Calculated properties

Formula, Symmetry, System, Theory, Remark, Result
Ta₅Nb₂, I4/mmm, -4.5% equibiaxial strain in (001), r2SCAN, -, strain energy 64.08 meV/atom; direction-averaged in-plane stress σip (positive for tension) -12.37 GPa
Zr5Ru4In, P4/mmm, +1.2% uniaxial strain along [100], HSE06, -, strain energy 2.219 meV/atom; applied uniaxial stress (σ > 0 for tension) 3.286 GPa
Hf₃FeRh₂, P4/mmm, +2.4% equibiaxial strain in (001), PBEsol, doubtful, strain energy 0.591 meV/atom
ScNi₃Ga₂, P6₃/mmc, "-3% strain along the [0001] axis, no transverse cell relaxation", PET-OMat-S (machine-learned potential), -, strain energy 7.508 meV/atom; applied uniaxial stress (σ > 0 for tension) -6.036 GPa
beta-cristobalite SiO2, I-42d, +2.4% biaxial strain in the (100) plane, r2SCAN, -, strain energy 4.812 meV/atom; direction-averaged in-plane stress σip (positive for tension) 2.432 GPa
Mg₂Hg₂SSe₃, R3m, "+1.5% strain along the [11̄00] axis, no transverse cell relaxation", PBEsol, -, strain energy 1.357 meV/atom; applied uniaxial stress (σ > 0 for tension) 1.121 GPa
FeCo₂Ni₂, R3m, -0.75% equibiaxial strain in (0001), MACE-MPA-0 (machine-learned potential), -, strain energy 1.593 meV/atom; direction-averaged in-plane stress σip (positive for tension) -3.110 GPa
InAl2GaSb3As, Pm, +1% biaxial strain in the (001) plane, SevenNet-l3i5 (machine-learned potential), -, strain energy 1.369 meV/atom; direction-averaged in-plane stress σip (positive for tension) 0.722 GPa
BaAg₂SiO₃Se, Cmm2, +2% equibiaxial strain in (100), r2SCAN, -, strain energy 3.721 meV/atom; direction-averaged in-plane stress σip (positive for tension) 1.615 GPa
ScCr₂AlO₆, R3, uniaxial [0001] strain of -0.8%, CHGNet 0.3.0 (machine-learned potential), -, strain energy 0.354 meV/atom; applied uniaxial stress (σ > 0 for tension) -1.322 GPa
PuNTe, P4/nmm, "(001) in-plane biaxial strain of +3%, no out-of-plane cell relaxation", SevenNet-l3i5 (machine-learned potential), -, strain energy 66.16 meV/atom; direction-averaged in-plane stress σip (positive for tension) 19.18 GPa
Pb₄Ga₄GeS₁₂, P4̄2₁c, +2.4% equibiaxial strain in (001), r2SCAN, -, strain energy 5.467 meV/atom; direction-averaged in-plane stress σip (positive for tension) 1.417 GPa
Li₅HF₄, R3̄m, +1.5% equibiaxial strain in (0001), PET-MAD-S 1.6+D3(BJ) (machine-learned potential), -, strain energy 1.783 meV/atom; direction-averaged in-plane stress σip (positive for tension) 2.376 GPa
SrNi₂P₂, I4/mmm, +1.2% equibiaxial strain in (110), SevenNet-l3i5 (machine-learned potential), -, strain energy 1.093 meV/atom; direction-averaged in-plane stress σip (positive for tension) 0.857 GPa
BaCaMnCoO₅, I4/mmm, uniaxial [001] strain of +2%, MACE-MPA-0 (machine-learned potential), -, strain energy 1.965 meV/atom; applied uniaxial stress (σ > 0 for tension) 2.397 GPa
Te₂SeSO₈, Cm, uniaxial [010] strain of +1%, PET-OMat-S (machine-learned potential), -, strain energy 0.970 meV/atom; applied uniaxial stress (σ > 0 for tension) 1.916 GPa
A15 V₃Sn, Pm3̄n, -1.5% equibiaxial strain in (111), PBEsol, -, strain energy 0.796 meV/atom; direction-averaged in-plane stress σip (positive for tension) -1.252 GPa
Ba₃Sn₂O₇, Cmmm, -1.6% equibiaxial strain in (100), rigid-ion Morse (force field), doubtful: it relaxed to a cell whose proportions differ from the given one's by over 8%, strain energy 4.529 meV/atom; direction-averaged in-plane stress σip (positive for tension) -3.169 GPa
magnesium boron nitride (Mg₃BN₃), P4/mmm, +1.5% equibiaxial strain in (100), LDA, -, strain energy 4.625 meV/atom; direction-averaged in-plane stress σip (positive for tension) 4.790 GPa
C40 chromium disilicide, -, "(0001) in-plane biaxial strain of +1.5%, no out-of-plane cell relaxation", r2SCAN, -, strain energy 8.157 meV/atom; direction-averaged in-plane stress σip (positive for tension) 7.230 GPa
KAgO2, Pmmm, -2% biaxial strain in the (001) plane, PET-MAD-S 1.6 (machine-learned potential), -, strain energy 5.550 meV/atom; direction-averaged in-plane stress σip (positive for tension) -2.940 GPa
Cu₂ZnSnSSe₃, P1, uniaxial [001] strain of -1%, PBEsol, -, strain energy 0.507 meV/atom; applied uniaxial stress (σ > 0 for tension) -0.717 GPa
Pt, R-3m, -1% biaxial strain in the (0001) plane, PET-MAD-S 1.6 (machine-learned potential), -, strain energy 2.761 meV/atom; direction-averaged in-plane stress σip (positive for tension) -3.058 GPa
Hf₂SSe₃, P3m1, -3% equibiaxial strain in (0001), PET-OMat-S+D3(BJ) (machine-learned potential), -, strain energy 18.75 meV/atom; direction-averaged in-plane stress σip (positive for tension) -4.351 GPa
KLiZnO2, C2/m, "+3.6% uniaxial strain along [001], other dimensions held", SevenNet-l3i5 (machine-learned potential), -, strain energy 5.420 meV/atom; applied uniaxial stress (σ > 0 for tension) 3.444 GPa
BeCd₃Te₄, I4̄2m, +1.12% [100]/[001] shear strain, PBEsol, -, strain energy 0.297 meV/atom; σ_shear 0.279 GPa
TiMnV₄Mo₂, Pmmn, "(001) in-plane biaxial strain of -2.4%, no out-of-plane cell relaxation", r2SCAN, doubtful, strain energy 23.80 meV/atom
HgPb₃Se₂Te₂, Cmmm, -2.4% equibiaxial strain in (010), vdW-DF2, doubtful, strain energy 12.85 meV/atom
CuS2C2O6F6, P-1, "-1.5% uniaxial strain along [010], other dimensions held", SevenNet-0+D3(BJ) (machine-learned potential), -, strain energy 0.281 meV/atom; applied uniaxial stress (σ > 0 for tension) -0.488 GPa
uranium trioxide (UO₃), P2₁2₁2₁, +3.6% [100]/[010] shear strain, PBEsol, -, strain energy 5.856 meV/atom; σ_shear 3.901 GPa
Fe₂Co₉Pd, P3m1, "+2% strain along the [0001] axis, no transverse cell relaxation", PBEsol, doubtful, strain energy 4.710 meV/atom
ordered inverse spinel zinc orthotitanate, -, -0.75% equibiaxial strain in (001), r2SCAN, -, strain energy 0.773 meV/atom; direction-averaged in-plane stress σip (positive for tension) -1.500 GPa